tetragonal Ta5Ga3 in I4/mcm, (301) face | r2SCAN | surface formation energy: 2.54 J/m^2
KZnSb in P-6m2 | HSE06 | electron complexity factor (HSE06): 1.5 | HSE06 electron effective mass along the lightest direction: 0.23 m_0 | HSE06 conduction-band effective mass in the heavy-mass direction: 0.49 m_0 | smallest HSE06-calculated vertical energy difference between the electron band and the next band near the CB edge: 1.04 eV | assured Nv*K* for electrons (HSE06): 1.27 | assured HSE06 electron DOS effective mass: 0.13 m_0
tetragonal ordered Ti2Ga2.5Al0.5 in P4/m | r2SCAN | mean atomic volume: 15.4 Å³ per atom
rhombohedral MgCoTi(PO4)3 in R3c | r2SCAN+U | theoretical density: 3.22 g/cm^3 | energy above the lowest-energy combination of other phases: 25 meV atom⁻¹
trigonal Sc2Rh3In in P-3m1 | r2SCAN with the coupling to phonons | γ (r2SCAN, with SOC correction if any): 2.76 mJ/(mol K²)
monoclinic La2Ag3Zn in Cm | r2SCAN | resistivity ρ at 300 K: 54.4 uOhm cm
orthorhombic Ba2Ta2O7 in Cmcm | HSE06 | theoretical Eg^dir: 4.39 eV
sigma-Ta2Al in P4_2/mnm, (001) face | r2SCAN | work function: 4.06 eV
triclinic Zr5S7 in P-1 | r2SCAN | imaginary part of the interband dielectric function averaged over 800–2500 nm: 36.1 | spectrally averaged (700–1350 nm) volume-normalised absorption of a small nanosphere in water: 6.0 μm² per μm³ | spectrally averaged (400–700 nm) volume-normalised absorption of a small nanosphere in water: 33.5 μm² per μm³
GaSb | r2SCAN with spin-orbit coupling | signed inversion gap at the r2SCAN level (positive if normal, negative if inverted): 0.30 eV
chalcopyrite CuGaTe2 | r2SCAN, quasi-harmonic to first order | mean linear thermal expansion coefficient at 300 K from r2SCAN: 10.3 ×10⁻⁶ K⁻¹ | mean linear CTE (300–1000 K, r2SCAN): 10.7 ×10⁻⁶ K⁻¹ | Grüneisen γ (300 K, r²SCAN): 1.15 | r2SCAN thermal pressure coefficient at 300 K: 1.67 MPa/K [observed: linear thermal expansion coefficient = 6.9 10⁻⁶/K]
cubic RuTeSe in P2_13 | r2SCAN | r2SCAN-BTE phonon thermal conductivity at 300 K, maximised over all directions: 15.02 W/m·K
trigonal Y6NiSi2S14 in P3 | HSE06 | theoretical Eg^dir: 3.05 eV
TlInS2-III | AMSET without the carriers' screening of phonons (r2SCAN's bands fitted to HSE06's, with spin-orbit coupling) | ratio of POP to total scattering rate for electrons in the pristine crystal at T = 900 K: 99 % | best-to-worst-axis S²σ ratio at 900 K from AMSET, at the electron concentration that maximizes the best-axis S²σ: 4.0 | (S²σ)_max along the best-performing axis (n-type, T = 900 K, AMSET): 10.0 μW/(cm K²) | electrical conductivity σ calculated with AMSET for 10¹⁹ cm⁻³ electron doping at 900 K: 28 S/cm | electron mobility at n = 10¹⁹ cm⁻³ and 900 K (AMSET): 17 cm²/Vs
tetragonal MgCdSn2P4 in I-4 | Boltzmann equation in r2SCAN+rVV10 | Wigner coherence term as a fraction of the total lattice thermal conductivity at 300 K (r2SCAN, Boltzmann transport): 0.00 % | highest-to-lowest directional ratio of lattice thermal conductivity κl at 300 K obtained by solving the BTE with r2SCAN force constants: 1.01 | lowest principal lattice thermal conductivity at 300 K from the phonon Boltzmann equation with r2SCAN force constants: 14.52 W/m·K | average frequency-normalised phonon broadening at 300 K from r2SCAN including dispersion interactions: 0.6 % | mean κ_lat at T = 300 K obtained by solving the phonon Boltzmann equation with r2SCAN force constants: 14.56 W/m·K
LiLuTe2 in P3m1 | r2SCAN | ΔHf: -1.44 eV atom⁻¹
rhombohedral HgPb2Sb2 in R-3m, wavelength: 633, thickness: 10 | r2SCAN, for the best-conducting or the mean polarisation | lowest plasmon energy ħω_p (highest-conductivity or averaged polarization): 12.70 eV
kesterite Cu2ZnSiS4 | r2SCANh | ΔHf: -0.73 eV atom⁻¹
hexagonal Ba3As2P in P-62m | r2SCAN+rVV10 | magnetic moment per atom: 0.00 Bohr magnetons per atom
FeSi-type ZrSb | r2SCAN+rVV10, with independent particles | extinction coefficient k of the film at 193 nm: 2.62 | thin-film refractive index (n) at λ = 193 nm: 1.55 | film thickness required to reach an optical density of 3 at 193 nm: 41 nm
InNbO3 in Fd-3m | HSE06 | mean atomic volume: 14.7 Å³ per atom
orthorhombic Li10BaMg2 in Fmmm, (001) face | r2SCAN | surface formation energy: 0.44 J/m^2
tetragonal Ta2PtBe2 in P4/mbm, (111) face | r2SCAN | work function: 4.40 eV
rhombohedral AlVO3 in R-3 | r2SCAN+U (remark: without LO-TO splitting) | top zone-centre optical mode: 737 cm⁻¹